Calculated properties

PBEsol run on In2AlGaSe4 (#121) finished: longitudinal sound velocity vl (polycrystalline) = 3.483 km s⁻¹, transverse sound velocity vt of the polycrystalline aggregate = 2.077 km s⁻¹, Debye temperature from elastic constants = 234.7 K
HSE06 run on Mn6AlGaN2 (#225) (remark: doubtful) finished: longitudinal sound velocity vl (polycrystalline) = 4.229 km s⁻¹, transverse sound velocity vt of the polycrystalline aggregate = 3.406 km s⁻¹, Debye temperature from elastic constants = 444.9 K